Q: What does HSE06 give for the (110) facet of Ni2PdCo3 (P4/mmm, tetragonal) (slab thickness = 5.3 Å) (remark: doubtful: the cells may be in different spin or electronic states, so their differences needn't come from the stated change)?
A: The electronic density of states near the Fermi level (within about 0.2 eV) is 0.224 states/eV per atom and the largest single-site spin moment (m_max) is 2.425 μ_B.

Task: estimate the r²SCAN result for Cu2Co (P2/m, monoclinic).
Answer: electronic density of states near the Fermi level (within about 0.2 eV) 0.558 states/eV per atom, electron spin polarization in an energy window around EF -49.37 % and largest single-site spin moment (m_max) 1.928 μ_B

Q: What does HISS give for the (110) facet of Zn2AgLa (Fm-3m, cubic) (slab thickness = 7.2 Å)?
A: The electronic density of states near the Fermi level (within about 0.2 eV) is 0.671 states/eV per atom.

Q: What does LDA give for NbGeAs (P4/nmm, tetragonal)?
A: The electronic density of states near the Fermi level (within about 0.2 eV) is 0.317 states/eV per atom.

Q: What does r²SCAN give for the (11-20) surface of VCo2NiSi5 (P3m1) (5.6 Å film) (remark: doubtful: the cells may differ in a second way, such as a distortion that only some of them made, so their differences needn't come from the stated change)?
A: The electronic density of states near the Fermi level (within about 0.2 eV) is 0.587 states/eV per atom.

Q: What does PBEsol give for the (010) facet of Nb5Te (Cmmm, orthorhombic) (slab thickness = 13.7 Å)?
A: The electronic density of states near the Fermi level (within about 0.2 eV) is 0.930 states/eV per atom.

Q: What does optB86b-vdW+U+SOC give for the (100) facet of AgPrSb2 (P4/nmm, tetragonal) (slab thickness = 4.3 Å)?
A: The electronic density of states near the Fermi level (within about 0.2 eV) is 0.559 states/eV per atom, the largest single-site spin moment (m_max) is 1.924 μ_B and the maximum absolute site-resolved orbital moment m_orb is 1.208 μ_B.

Task: estimate the HSE06 result for a (110) film of InGaBi2 (about 13 Å thick (on the ordered crystal's own axes), with As for the outermost Bi) (remark: doubtful).
Answer: electronic density of states near the Fermi level (within about 0.2 eV) 0.337 states/eV per atom

Task: estimate the rev-vdW-DF2 result for the (010) facet of PtLaMg2 (Cmcm, orthorhombic) (slab thickness = 15.5 Å).
Answer: electronic density of states near the Fermi level (within about 0.2 eV) 0.604 states/eV per atom

Q: What does LDA give for a (001)-oriented slab of indium monoselenide (thickness of about 9 Å, with substitution of the outermost In by Ga)?
A: The electronic density of states near the Fermi level (within about 0.2 eV) is 0.412 states/eV per atom.

Task: estimate the HSE06 result for the (010) facet of Sc4CP2 (Pbam, orthorhombic) (slab thickness = 15.5 Å).
Answer: electronic density of states near the Fermi level (within about 0.2 eV) 0.595 states/eV per atom

Task: estimate the HSE03 result for the (11-20) facet of AlSr (R-3m, rhombohedral) (slab thickness = 11.2 Å).
Answer: electronic density of states near the Fermi level (within about 0.2 eV) 0.749 states/eV per atom

Q: What does r²SCAN give for the (001) surface of HfGe (Cmcm) (9.6 Å film)?
A: The electronic density of states near the Fermi level (within about 0.2 eV) is 0.262 states/eV per atom.

Task: estimate the HSE06 result for PdSrP (I41md, tetragonal).
Answer: electronic density of states near the Fermi level (within about 0.2 eV) 0.354 states/eV per atom

Task: estimate the PBEsol result for CuRu (P-6m2, hexagonal).
Answer: electronic density of states near the Fermi level (within about 0.2 eV) 1.203 states/eV per atom and Fermi velocity averaged over the Fermi surface 3.723 10⁵ m/s

Q: What does vdW-DF3-opt2 give for the (110) facet of Ni5Ta (C2/m, monoclinic) (slab thickness = 12.8 Å)?
A: The electronic density of states near the Fermi level (within about 0.2 eV) is 0.869 states/eV per atom.